1. monoclinic MnH2CPO6 [C2/m], neutral P vacancy defect (v(P)), P-rich: r2SCAN+U formation energy of the unrelaxed defect 15.98 eV, change in total magnetic moment 1 Bohr magnetons
2. Ta$_{4}$AlC$_{3}$ MAX phase, (10$\bar{1}$1) slab, terminated by Ta (out of Ta$_{2}$C), with Ta, C (out of TaAlC) and C beneath: r²SCAN work function φ 3.95 eV
3. lanthanum palladium oxide (La$_{2}$Pd$_{2}$O$_{5}$) [No. 84], O self-interstitial: HSE (remark: further charges may be stable) (-1/0) charge transition level above the VBM 1.57 eV, (-1/0) charge transition level below the CBM 1.31 eV, (-2/-1) charge transition level above the VBM 2.47 eV, (-2/-1) charge transition level below the CBM 0.41 eV
4. Ca$_{3}$B$_{2}$N$_{4}$ [No. 58], interstitial H atom: HSE (-1/+1) charge transition level above the VBM 2.52 eV, (-1/+1) charge transition level below the CBM 1.05 eV
5. ordered Mg$_{0.5}$Zn$_{0.5}$Se [No. 31], (122) slab, MgZnSe$_{2}$-terminated, with MgZnSe$_{2}$ beneath, from the bulk band edges: r2SCAN+rVV10 valence band maximum below the vacuum level 6.15 eV
6. moganite (SiO$_{2}$) [No. 15], substitutional S impurity at the O site, site 8f at 0.11 0.16 0.93: r2SCAN with HSE06 band edges (remark: further charges may be stable) unpaired electron count at charge +1 1, unpaired electron count at charge 0 0.00
7. Zr$_{2}$Al$_{3}$ intermetallic [No. 43], (111) slab, Al-terminated, with Al and Zr beneath: r²SCAN work function φ 4.18 eV
8. cadmium beryllium telluride (Cd$_{3}$BeTe$_{4}$) [No. 215], Te monovacancy, in the growth that favours it most: r2SCAN+rVV10 with HSE06 band edges formation energy E$_{f}$ of the defect with charge +2 for a Fermi level at the top of the valence band 0.42 eV, formation energy E$_{f}$ of the defect with charge +1 for a Fermi level at the top of the valence band 1.53 eV, formation energy E$_{f}$ of the defect with charge 0 for a Fermi level at the top of the valence band 1.50 eV, formation energy E$_{f}$ of the defect with charge -1 for a Fermi level at the top of the valence band 3.52 eV, formation energy E$_{f}$ of the defect with charge -2 for a Fermi level at the top of the valence band 4.98 eV, formation energy E$_{f}$ of the defect with charge -3 for a Fermi level at the top of the valence band 7.86 eV
9. magnesium manganese gallium selenide (MgMnGa$_{4}$Se$_{8}$) [No. 81], (110) slab, terminated by half a plane of Ga$_{2}$Se$_{4}$, with MgMnGa$_{2}$Se$_{4}$ beneath, from the bulk band edges: r2SCAN+rVV10 valence band maximum below the vacuum level 6.68 eV
10. SiC [F-43m], N migration by the interstitial mechanism, 3C, charge 0, unpaired electrons: 1: r²SCAN E$_{mig}$ for 3D diffusion 2.18 eV
11. strontium phosphide (Sr$_{3}$P$_{14}$) [No. 14], substitutional Ge impurity at the P site, site 4e at 0.38 0.71 0.73: HSE (-1/+1) charge transition level above the VBM 0.89 eV, (-1/+1) charge transition level below the CBM 1.65 eV
12. lanthanum molybdenum oxide (La$_{6}$MoO$_{12}$) [No. 148], (0001) slab, terminated by 3 O, with 3 O and 3 La beneath, from the bulk band edges: r²SCAN EA 2.92 eV
13. Cd$_{2}$SiO$_{4}$ [No. 70], (111) slab, Cd-terminated, with O beneath, from the bulk band edges: HSE EA 3.07 eV
14. strontium rhodium tantalum oxide (Sr$_{4}$RhTaO$_{8}$) [No. 65], substitutional La impurity at the Sr site, site 4i at 0 0.35 0: r2SCAN with HSE06 band edges unpaired electron count at charge +1 0.00, unpaired electron count at charge 0 1, unpaired electron count at charge -1 0.00
15. lutetium yttrium oxide (LuY$_{3}$O$_{6}$) [No. 5], substitutional N impurity at the O site, site 4c at 0.14 0.38 0.26, in the growth that favours it most: r2SCAN with HSE06 band edges (remark: further charges may be stable) midgap formation energy 1.79 eV
16. Sr3MgPtO6 [R-3c], interstitial O, in the growth that favours it most: r2SCAN with HSE06 band edges (remark: further charges may be stable) midgap formation energy 2.29 eV
17. CsAgCl2 [Cmcm], V on Ag's site: HSE (+1/+2) charge transition level above the VBM 0.77 eV, (+1/+2) charge transition level below the CBM 3.02 eV, (0/+1) charge transition level above the VBM 3.26 eV, (0/+1) charge transition level below the CBM 0.54 eV
18. silver palladium fluoride (Ag$_{2}$PdF$_{6}$) [No. 136], (101) slab, AgF-terminated, with F beneath, from the bulk band edges: HSE EA 5.66 eV
19. Be2Sn2AsP3 [C2], (100) surface, ending in half a plane of P over BeSn, from the bulk band edges: HSE valence band maximum below the vacuum level 5.63 eV
20. MnAl$_{0.25}$Mg$_{0.75}$Ge [No. 129], randomly substituted solid solution: r²SCAN mean magnitude of m$_{s}$(Mn) inside atomic spheres 3.51 Bohr magnetons
21. CoPd [Cmcm], (021) surface, ending in Co over Pd: r²SCAN work function φ 4.38 eV
22. KHSe$_{3}$ [No. 2]: HSE calculated band gap energy E$_{g}$ of the free-standing monolayer 2.36 eV
23. GeTe [No. 62], (001) slab, Ge-terminated, with 2 Te beneath, from the bulk band edges: HSE EA 3.90 eV [measured: GeTe (R3m): electron affinity = 4.2 eV (2e+20 carriers per cm³, from Al-Al2O3-GeTe junction, tunnelling)]
24. strontium titanium oxide (SrTiO$_{3}$) [No. 99], substitutional Sm impurity at the Sr site, in the growth that favours it most: r2SCAN with HSE06 band edges (remark: By its imaginary polar vibration the perfect crystal would distort at 0 K, and these numbers are for the undistorted form) formation energy E$_{f}$ of the defect with charge +1 for a Fermi level at the top of the valence band -3.32 eV, formation energy E$_{f}$ of the defect with charge 0 for a Fermi level at the top of the valence band 0.04 eV